DFT results

Compound; Space group; Case; Theory; Remark; Result
CuZn2MnSe4; I-42m; -; r2SCAN; metallic, and in good metals electrons carry most of the heat; "bulk over shear modulus 3.33; longitudinal sound speed 4.11 km/s; transverse sound speed 1.90 km/s; mean sound speed 2.14 km/s; Debye temperature 226 K; minimum lattice thermal conductivity 0.55 W/(m K)"
CsReF6; R-3; -; r2SCAN; -; "quadrupole coupling size (Re) 1509 MHz; highest NQR line (Re) 452 MHz; field gradient Vzz (F) 11.6 ×10²¹ V/m²; field gradient's asymmetry (F) 0.09"
MgNi8; I4/mmm; -; r2SCAN; -; "reflectance (450 nm) 62 %; reflectance (550 nm) 66 %; reflectance (633 nm) 68 %; reflectance (650 nm) 68 %"
Cs4TeS; P4/mmm; -; r²SCAN+rVV10; -; "hole mass (in the ab plane) 2.5 m_e; hole mass (along c) 3.9 m_e"
YIrGaAl4; P4/mmm; 193Ir Mössbauer spectrum; r2SCAN; -; isomer shift against Ir metal (Ir) 0.72 mm/s
Ti3Sb; Cmcm; -; r2SCAN; -; "elastic constant (C44) 38.9 GPa; elastic constant (C55) 61.3 GPa; elastic constant (C66) 49.7 GPa"
RbV2MoO8; P-1; -; r²SCAN+U; -; energy of formation -2.26 eV per atom
Sr3Ag5In6; Pmmn; -; r2SCAN; -; states at the Fermi level 0.39 per eV per atom
MgP4O6Cl10; P-1; -; r²SCAN+rVV10; -; "elastic constant (C24) -1.7 GPa; elastic constant (C25) -0.3 GPa; elastic constant (C26) -1.2 GPa; elastic constant (C34) -0.3 GPa; elastic constant (C35) 0.5 GPa; elastic constant (C36) 1.4 GPa"
Zr3NiAu2Al3; P-62m; -; r2SCAN; -; "mean Bader charge (Zr) 1.63 e; mean Bader charge (Ni) -2.86 e; mean Bader charge (Au) -2.83 e; mean Bader charge (Al) 1.21 e"
Ca6Au2NS; P2_1/c; -; r²SCAN+rVV10; -; "nearest neighbours (Ca–N) 2.40 Å; nearest neighbours (Ca–S) 2.74 Å; nearest neighbours (Ca–Au) 3.02 Å"
Ti7In3; C2/m; -; r2SCAN; -; "shear modulus 47.4 GPa; Young's modulus 123 GPa; Poisson ratio 0.30; density 6.09 g/cm³; hydrostatic bulk modulus 103 GPa; universal anisotropy index 2.5"
Cu2GaCl6; C2/m; -; r²SCAN+U+rVV10; -; net moment 0.00 μB per atom
K2ZrAs2S6; P-3; -; HSE06; -; theoretical band gap 2.57 eV
FrCuAmS3; Cmcm; -; r²SCAN+rVV10; -; "electrons per atom (filled shells, Cu 3d) 9.6; band centre from the Fermi level (filled shells, Cu 3d) -2.38 eV; electrons per atom (filled shells, Am 6d) 2.3; electrons per atom (filled shells, Am 5f) 6.3; band centre from the Fermi level (filled shells, Am 5f) -1.08 eV; electrons per atom (filled shells, S 3p) 4.7"
LiLa2Te4; P2_1/m; -; r²SCAN+rVV10; -; "nearest neighbours (Li–Te) 2.60 Å; nearest neighbours (La–Te) 3.18 Å"
Hf4BCS2; P2/m; -; r2SCAN; -; "plasma frequency 4.33 eV; rms Fermi velocity 6.27 ×10⁵ m/s; resistivity times mean free path 17.6 ×10⁻¹⁶ Ω m²; lowest plasma frequency 2.41 eV; highest plasma frequency 5.18 eV; resistivity times mean free path along best axis 12.7 ×10⁻¹⁶ Ω m²"
Ba2SeF2; Fddd; -; HSE06; -; theoretical band gap 3.64 eV
CaMgCu17; R3m; -; r2SCAN; -; states at the Fermi level 0.31 per eV per atom
Ca2FeAl2Si3O13; P2_1/m; -; r²SCAN+U; -; largest spin moment within a sphere 3.96 μB
TaPdPt4; C2/m; -; r2SCAN; -; resistivity times mean free path along worst axis 15.7 ×10⁻¹⁶ Ω m²
La3RhSn3Ge2; P-62m; -; r2SCAN; -; states at the Fermi level per eV per atom of its element (Ge 4p) 0.51
LaGe3; Cmcm; -; r2SCAN; -; "reflectance (450 nm) 50 %; reflectance (550 nm) 57 %; reflectance (633 nm) 59 %; reflectance (650 nm) 60 %"
FeSbO2Cl; P1; -; r²SCAN+U+rVV10; -; "mean Bader basin volume (Fe) 10.6 Å³; mean Bader basin volume (Sb) 18.9 Å³; mean Bader basin volume (O) 12.7 Å³; mean Bader basin volume (Cl) 25.3 Å³"
K3Ho3ZrS8; R-3m; -; r²SCAN+rVV10; -; "mean Bader charge (K) 0.82 e; mean Bader charge (Ho) 1.97 e; mean Bader charge (Zr) 2.24 e; mean Bader charge (S) -1.32 e"
C16H10AgClN4O6; P-1; -; r²SCAN+rVV10 shifted to the HSE06 gap; -; "onset of direct absorption at 1 per μm 3.53 eV; theoretical onset above band gap 0.03 eV; onset of direct absorption at 10 per μm 3.91 eV; direct absorption at 589 nm 0.00 per μm; efficiency of an ideal solar cell 0.5 μm thick by direct absorption 0.8 %"
LiFeF6; P4_2nm; -; r²SCAN+U; -; "other spins edge below the valence band top 0.25 eV; other spins edge above the conduction band bottom 0.30 eV"
Sr5Zr3F22; P2_12_12; -; HSE06; -; theoretical band gap 7.83 eV
Ba2ScPt4Ga3; P-4m2; -; r2SCAN; -; "interband ε2 (3 eV) 7.9; interband ε2 (5 eV) 5.9"
Sr2Au4In2Al; I4/mmm; -; r2SCAN; -; "electrons per atom (filled shells, Al 3p) 2.7; band centre from the Fermi level (filled shells, Al 3p) -3.40 eV"
CaNiRh; Imma; -; r2SCAN; -; net moment 0.00 μB per atom
CrTiNbO6; P4_2nm; -; r²SCAN+U; -; "mean Bader charge (Cr) 1.93 e; mean Bader charge (Ti) 2.42 e; mean Bader charge (Nb) 2.91 e; mean Bader charge (O) -1.21 e"